Simulation summary

| crystal | system | theory | remark | decadic logarithm of the reactive sticking coefficient at 300 °C in the absence of blocking by the layer |
|---|---|---|---|---|
| reaction Ru(cymene)(chd)* → Ru(cyclo[C(CH(CH3)2)CHCHC(CH2)CHCH])(chd)* + H* on Ru(0001) precovered with 5.0 O per nm² | 1.59 nm² cell, chd: 1,3-cyclohexadiene, cymene: p-cymene | harmonic transition-state theory on rev-vdW-DF2 | this method missed its lab check on clean surfaces' barriers; any barrier to entering the layer is left out; may be too fast, as any rise to the separated fragments isn't counted | 0.0 |
| the reaction MoF6* → MoF5* + F* on Mo(321) precovered with 5.4 CH3 per nm² | 1.11 nm² cell | harmonic transition-state theory on optB88-vdW//rev-vdW-DF2 | the same calculation in rev-vdW-DF2 missed its lab check on clean surfaces' barriers; may be too fast, as any rise to the separated fragments isn't counted; further bonds break past the saddle | 0.0 |
| reaction Rh(acac)(cod)* → Rh(cyclo[CCH2CH2CHCHCH2CH2CH])(acac)* + H* on Rh(211) precovered with 5.6 CH3 per nm² | 1.78 nm² cell, acac: acetylacetonate, cod: 1,5-cyclooctadiene | harmonic transition-state theory on RPBE//rev-vdW-DF2 | may be too fast, as any rise to the separated fragments isn't counted | -39.9 |